ScSbS3 (No. 11) was studied in HSE06+D3(BJ), where its isotropic shear modulus μ (Hill approximation) equals 22.61 GPa, its Hill Young's modulus E_H equals 57.96 GPa and its Voigt-Reuss-Hill Poisson ratio ν_VRH equals 0.282.

Within r²SCAN, FrMnBr3 (No. 194) (remark: not the ground state) is found to have an isotropic shear modulus μ (Hill approximation) of 7.02 GPa, a Hill Young's modulus E_H of 18.17 GPa, a stiffness matrix element C11 of 25.79 GPa, a stiffness matrix element C12 of 9.12 GPa, a stiffness matrix element C13 of 5.45 GPa and a stiffness matrix element C33 of 42.14 GPa.